DFT results

When Na substituting for Ta in Ta2Co (I4/mcm) (1 in 16) is calculated with WC, the density of states within about 0.4 eV of the Fermi level is 0.979 states/eV per atom. When the neutral Zr_i defect in zirconium sulfide Zr2S3 (#163) (simulation box of 40 atoms) is calculated with MS0, the density of states within about 0.4 eV of the Fermi level is 0.499 states/eV per atom. We ran rev-vdW-DF2 on the Hf_Zr defect in zirconium nickel phosphide ZrNi4P2 (#136) (1 of 4 replaced) (remark: doubtful: the average over energy may be far from the value at the Fermi level itself, and can even change the other way) and found that its density of states within about 0.4 eV of the Fermi level is 0.700 states/eV per atom. We ran rev-vdW-DF2 on intermetallic Sc4Ru2NiGa (#166) and found that its density of states within about 0.4 eV of the Fermi level is 0.563 states/eV per atom. We ran r²SCAN+SOC on Hf substituting for Ta (site 3 of 3) in Ta5Ru3 (P4/mmm) (1 in 20) and found that its density of states within about 0.4 eV of the Fermi level is 0.842 states/eV per atom. We ran PBEsol on intermetallic VMnGa (#107) and found that its density of states within about 0.4 eV of the Fermi level is 0.826 states/eV per atom. When the Pt_Fe defect in tantalum iron phosphide Ta4FeP (#124) (1 of 4 replaced) is calculated with r²SCAN+rVV10, the density of states within about 0.4 eV of the Fermi level is 0.717 states/eV per atom. We ran r²SCAN-L on the neutral H_i defect in intermetallic WCr4 (#87) (simulation box of 25 atoms) and found that its density of states within about 0.4 eV of the Fermi level is 0.763 states/eV per atom. When the Ni_Al defect in MoSi2-type AlCr2 (dopant: Ni, 20%) is calculated with r²SCAN+rVV10, the density of states within about 0.4 eV of the Fermi level is 0.799 states/eV per atom. When the plutonium ruthenium osmium boride Pu2RuOsB8 (#38) is calculated with LDA (remark: not the ground state), the density of states within about 0.4 eV of the Fermi level is 0.913 states/eV per atom, the spin polarisation near the Fermi level is 69.46 % and the largest spin moment on one atom is 4.180 μB. We ran PBEsol on Cr5MgSe5Te3 (#8) (remark: doubtful: the average over energy may be far from the value at the Fermi level itself, and can even change the other way) and found that its density of states within about 0.4 eV of the Fermi level is 0.247 states/eV per atom. When intermetallic Sr3Pt4Ga7 (#2) is calculated with PBEsol, the density of states within about 0.4 eV of the Fermi level is 0.424 states/eV per atom. We ran PBEsol on the Ag_Ni defect in intermetallic AuNiBi (#216) (1 of 8 replaced) and found that its density of states within about 0.4 eV of the Fermi level is 0.481 states/eV per atom. We ran r²SCAN on Mn2Hg5 (P4/mbm) and found that its density of states within about 0.4 eV of the Fermi level is 0.462 states/eV per atom, its spin polarisation near the Fermi level is -30.29 % and its largest spin moment on one atom is 4.279 μB. Measurements on it find an ordered moment of 4.5 μB (tetragonal, for Mn, 4.2 K). When the Hf_Sc defect in scandium copper silicide ScCu6Si2 (#123) (1 of 4 replaced) is calculated with r²SCAN, the density of states within about 0.4 eV of the Fermi level is 0.323 states/eV per atom. We ran LAK on the neutral Pd_Mg defect in intermetallic MgPd2Ga (#225) (simulation box of 32 atoms) and found that its density of states within about 0.4 eV of the Fermi level is 0.378 states/eV per atom. We ran mBEEF on Al substituting for Pt (next to 3 Mg and 6 Sn) in MgPtSn (P-62m) (1 in 9) and found that its density of states within about 0.4 eV of the Fermi level is 0.331 states/eV per atom. When the neutral Va_Ti defect (next to 3 Mo, 8 Nb and 3 Ti) in intermetallic Ti5Nb5Mo2 (#12) (simulation box of 36 atoms) is calculated with HSE06, the density of states within about 0.4 eV of the Fermi level is 1.004 states/eV per atom. When intermetallic Zr2FeAl3 (#194) is calculated with PBEsol (remark: not the ground state), the density of states within about 0.4 eV of the Fermi level is 0.956 states/eV per atom, the spin polarisation near the Fermi level is 4.02 % and the largest spin moment on one atom is 0.309 μB. We ran SCAN on the hafnium tantalum silicide HfTa3Si2 (#42) and found that its density of states within about 0.4 eV of the Fermi level is 0.530 states/eV per atom. When the neutral Cu_Ag defect in intermetallic Sc4AgCu2Al (#166) (simulation box of 32 atoms) is calculated with HSE06, the density of states within about 0.4 eV of the Fermi level is 0.564 states/eV per atom. We ran r²SCAN-L on the neutral Va_Au defect in intermetallic Pd9Au2Ag (#123) (simulation box of 24 atoms) and found that its density of states within about 0.4 eV of the Fermi level is 1.166 states/eV per atom. When Au substituting for Rh in RhPt3 (I4/mmm) (1 in 8) is calculated with r²SCAN, the density of states within about 0.4 eV of the Fermi level is 1.531 states/eV per atom. We ran HSE06 on intermetallic ScHfRhZn (#99) and found that its density of states within about 0.4 eV of the Fermi level is 0.481 states/eV per atom. We ran TM on the manganese chromium aluminum boride MnCr3Al4B4 (#8) and found that its density of states within about 0.4 eV of the Fermi level is 0.567 states/eV per atom. When the Sb_Sn defect (site 1 of 2) in intermetallic GdRu4Sn6 (#121) (dopant: Sb, 16.7%) is calculated with BLYP+U (remark: doubtful: the average over energy may be far from the value at the Fermi level itself, and can even change the other way), the density of states within about 0.4 eV of the Fermi level is 0.258 states/eV per atom. We ran HSE06 on the Co_Fe defect (10-fold site) in B2Fe6Si (#71) (1 of 24 replaced) and found that its density of states within about 0.4 eV of the Fermi level is 0.294 states/eV per atom, its spin polarisation near the Fermi level is -26.56 %, its net spin moment of the cell is 62.46 μB and its largest spin moment on one atom is 2.961 μB. We ran PBEsol on the Pb_In defect in intermetallic AuCu3In (#15) (1 of 6 replaced) and found that its density of states within about 0.4 eV of the Fermi level is 0.282 states/eV per atom. We ran HSE06 on the Sn_Al defect in zirconium aluminum antimonide Zr5AlSb3 (#193) (1 of 4 replaced) and found that its density of states within about 0.4 eV of the Fermi level is 0.368 states/eV per atom. We ran PBEsol on the Y_Sc defect in scandium iridium boride Sc2Ir6B (#225) (1 of 8 replaced) (remark: doubtful) and found that its density of states within about 0.4 eV of the Fermi level is 0.457 states/eV per atom. When 1T-HfTe2 (P-3m1) is calculated with vdW-DF3-opt1, the density of states within about 0.4 eV of the Fermi level is 0.268 states/eV per atom. We ran r²SCAN on Mg4Rh2AuCu (R-3m) and found that its density of states within about 0.4 eV of the Fermi level is 0.359 states/eV per atom.